Calculated properties

HSE06 on r2SCAN geometries gives Sn-doped InAlP$_{2}$ (P-4m2, 1.4×10²¹ cm⁻³, 12.5% of In sites substituted) (ordered alloy phase, periodic dopants in the neutral charge state, undoped r2SCAN lattice vectors, spin-orbit effects omitted) (remark: not checked against measurements) a calculated average energy of the spin-majority Sn s gap state, referenced to the valence-band maximum of 2.16 eV, a calculated lower band edge of the majority-spin Sn s defect band within the gap, above E$_{V}$ of 2.06 eV, a calculated maximum energy of the majority-spin Sn s-derived gap states above the VBM of 2.23 eV, a filling of the majority-spin tin s level in the gap of 99 % and a majority-spin Sn s gap-level weight on Sn of 29 %.